DFT results

AuAgCl6 (R-3) was studied in DFT (r2SCAN) (remark: without LO-TO splitting), where its highest phonon wavenumber at q = 0 (without LO–TO splitting) equals 308 cm^-1.
Within DFT-PBEsol, TaPt (#63) is found to have a lowest ω$_{opt}$(Γ) (< 0 if imaginary) of 88.48 cm^-1.
Mg$_{3}$BN$_{3}$ (#176) was studied in MACE-MPA-0 (machine-learned potential) (remark: without LO-TO splitting), where its highest phonon wavenumber at q = 0 (without LO–TO splitting) equals 873 cm^-1.
Within DFT-PBEsol, MgTi$_{2}$Pt$_{3}$ (#123) is found to have a bulk modulus B$_{0}$ of 179 GPa.
Within DFT (r2SCAN), Cd1 Hg4 S1 Se1 Te3 (Cm) is found to have a calculated band gap of 0.0 eV.
Within DFT (r2SCAN), CaN2 (I4/mmm) is found to have a bulk resistivity at room temperature of 16 micro-ohm cm.
Within DFT-PBEsol, LaPdZnGe$_{2}$ (#119) is found to have a lowest ω$_{opt}$(Γ) (< 0 if imaginary) of 39.31 cm^-1.
ScNbC2 (R-3m) was studied in hybrid DFT (HSE06) (remark: doubtful: it includes the strain energy of another functional's geometry), where its E$_{form}$ equals -0.8 eV per atom.
Within optB88-vdW, YTaB4 (P6/mmm) (on the lattice of YVB4) is found to have a calculated band gap of 0.0 eV.
SrMg2In2 (I4/mmm) was studied in DFT (r2SCAN), where its V/N equals 28 Å³/atom.
Mg$_{3}$ZnSe$_{2}$Te$_{2}$ (#160) was studied in PET-OMat-S (machine-learned potential), where its bulk modulus B$_{0}$ equals 40 GPa.
KCaAs (#129) was studied in hybrid DFT (HSE06), where its E$_{form}$ equals -0.9 eV per atom.
Within optPBE-vdW, H$_{2}$Pb$_{2}$SOI$_{2}$ (#8) is found to have a V/N of 26 Å³/atom.
Within PBEsol+SOC, LuYPd$_{4}$Al$_{2}$ (#187) is found to have a N(E) within ~0.2 eV of E$_{F}$ of 0.576 states/eV per atom.
Within MACE-MPA-0 (machine-learned potential), AlNbO4 (I-4m2) (started as I-4m2) is found to have an E$_{form}$ of -2.8 eV per atom.
LiZnAs (#194) was studied in hybrid DFT (HSE06), where its calculated band gap equals 1.7 eV. In experiments on LiZnAs (F-43m), the band gap is 1.51 eV.